Computed values

compound & symmetry & system & theory & remark & net p spin on the atom (in its PAW sphere) [electrons] \\
\hline
bixbyite In2O3 & Ia-3 & Ge on In's site next to Mg on In's site, charge +1, spin 1/2, on the In site with 6 O at a mean 2.18 Å and the In site with 6 O at a mean 2.19 Å, about C1 symmetry, nucleus: O with 1 Mg at 2.09 Å and 3 In at 2.21 to 2.23 Å, 2.53 Å from the atom with the most spin & HSE06 & a lower, rearranged state exists & 0.131 \\
wurtzite GaN & - & Ir$_\text{i}$, charge 0, spin 1/2, about Cs symmetry, nucleus: N with 3 Ga at 1.88 to 2.02 Å and 1 Ir at 1.99 Å, 1.99 Å from the atom with the most spin, mean of 2 alike & HSE06 & - & 0.124 \\
rutile TiO2 & P42/mnm & Ni on Ti's site, charge +1, spin 1/2, about C1 symmetry, nucleus: O with 1 Ni at 1.88 Å and 2 Ti at 1.90 to 2.07 Å, 2.62 Å from the atom with the most spin & HSE06 & this charge is never the stable one; the ground state is unsure & 0.020 \\
sapphire (Al$_2$O$_3$) & - & Si$_\text{Al}$-N$_\text{O}$ associate, charge +1, spin 1/2, about C1 symmetry, nucleus: N with 1 Si at 1.80 Å and 3 Al at 1.93 to 2.16 Å, part of the defect and with the most spin & HSE06 & - & 0.530 \\
monoclinic HfO$_2$ & P2$_1$/c, no. 14 & F$_\text{O}$-Ca$_\text{Hf}$ associate, charge 0, spin 1/2, on the O site with 3 Hf at a mean 2.08 Å, about C1 symmetry, nucleus: O with 1 O at 2.13 Å and 4 Hf at 2.21 to 2.34 Å, 2.13 Å from the atom with the most spin & HSE06 & this charge is never the stable one & 0.304 \\
w-AlN & - & H$_\text{i}$-Ga$_\text{Al}$ associate, charge 0, spin 1/2, about Cs symmetry, nucleus: N with 4 Al at 1.88 to 1.93 Å and 1 H at 2.11 Å, 2.11 Å from the atom with the most spin & HSE06 & this charge is never the stable one & 0.044 \\
α-quartz O$_2$Si & P3$_2$21, no. 154 & K$_\text{i}$-C$_\text{O}$ associate, charge 0, spin 1/2, about C1 symmetry, nucleus: O with 2 Si at 1.61 Å, 2.74 Å from the atom with the most spin & HSE06 & - & 0.006 \\
monoclinic O$_2$Zr & - & Ga$_\text{Zr}$, charge +2, spin 3/2, about C1 symmetry, nucleus: O with 2 Zr at 2.05 to 2.11 Å and 1 O at 2.30 Å, 3.07 Å from the atom with the most spin & HSE06 & a lower, rearranged state exists & 0.541 \\
β-Ga2O3 & C2/m & Al on Ga's site next to Fe on Ga's site, charge 0, spin 5/2, on the Ga site with 6 O at a mean 2.00 Å and the Ga site with 6 O at a mean 2.00 Å, about C1 symmetry, nucleus: O with 2 Ga at 1.83 Å and 1 Fe at 1.96 Å, 1.96 Å from the atom with the most spin & HSE06 & - & 0.084 \\
beta-Si3N4 & P63/m & Hf on Si's site next to interstitial O, charge -1, spin 1/2, about C1 symmetry, nucleus: N with 3 Si at 1.73 to 1.75 Å, 4.84 Å from the atom with the most spin & HSE06 & this charge is never the stable one & 0.014 \\
ZrSiO4 & I41/amd & F on O's site next to La on Zr's site, charge +1, spin 1/2, about C1 symmetry, nucleus: O with 1 Si at 1.60 Å, 1 Zr at 2.14 Å and 1 La at 2.45 Å, 2.43 Å from the atom with the most spin & HSE06 & the defect's images may have set the spin's place & 0.072 \\
tetragonal O$_3$SrTi & I4/mcm, no. 140 & Pd$_\text{Ti}$, charge -2, spin 1, about Ci symmetry, nucleus: O with 1 Ti at 1.80 Å, 1 Pd at 2.12 Å and 4 Sr at 2.64 to 2.89 Å, 2.12 Å from the atom with the most spin, mean of 6 alike & HSE06 & some of the distortion may be the host's own & 0.063 \\
HfO$_4$Zr & Pc, no. 7 & Y$_\text{Zr}$-N$_\text{O}$ associate, polar orthorhombic phase, Hf and Zr in alternate (001) planes, charge +3, spin 1/2, on the O site with 1 Hf and 2 Zr at a mean 2.11 Å, about C1 symmetry, nucleus: O with 2 Hf at 2.13 to 2.23 Å and 2 Zr at 2.15 to 2.36 Å, 2.54 Å from the atom with the most spin & HSE06 & - & 0.014 \\
zircon-type HfO$_4$Si & - & V$_\text{O}$-B$_\text{Si}$ associate, charge +2, spin 1/2, about Cs symmetry, nucleus: O with 1 B at 1.34 Å and 2 Hf at 2.19 to 2.31 Å, 2.39 Å from the atom with the most spin, mean of 2 alike & HSE06 & - & 0.058 \\
wurtzite OZn & P6$_3$mc, no. 186 & S$_\text{O}$-Cu$_\text{Zn}$ associate, charge +1, spin 1, about Cs symmetry, nucleus: O with 4 Zn at 1.95 to 1.98 Å, 5.34 Å from the atom with the most spin, mean of 2 alike & HSE06 & - & 0.019 \\
argutite (GeO$_2$) & - & Cu$_\text{Ge}$, charge 0, spin 3/2, about Cs symmetry, nucleus: O with 2 Ge at 1.84 to 1.86 Å and 1 Cu at 1.90 Å, 1.9 Å from the atom with the most spin & HSE06 & - & 0.150 \\
hexagonal La$_2$O$_3$ & - & Ni$_\text{La}$, charge +1, spin 2, about Cs symmetry, nucleus: O with 5 La at 2.67 to 2.81 Å and 4 O at 2.96 to 3.03 Å, 3.34 Å from the atom with the most spin & HSE06 & a lower, rearranged state exists & 0.687 \\
cubic O$_3$Y$_2$ & - & Si$_\text{Y}$-N$_\text{O}$ associate, charge +3, spin 1/2, on the Y site with 6 O at a mean 2.28 Å, about C1 symmetry, nucleus: O with 3 Y at 2.17 to 2.19 Å, 2.99 Å from the atom with the most spin & HSE06 & - & 0.020 \\
cubic MgO & Fm-3m, no. 225 & Cr$_\text{Mg}$, charge 0, spin 2, about D4h symmetry, nucleus: O with 1 Cr at 2.07 Å and 5 Mg at 2.12 to 2.13 Å, 2.07 Å from the atom with the most spin, mean of 2 alike & HSE06 & - & 0.005 \\
cubic BN & F-43m, no. 216 & Si$_\text{B}$-C$_\text{B}$ associate, charge +1, spin 1/2, about Cs symmetry, nucleus: N with 2 B at 1.49 Å and 1 Si at 1.63 Å, 2.07 Å from the atom with the most spin & HSE06 & this charge is never the stable one & 0.095 \\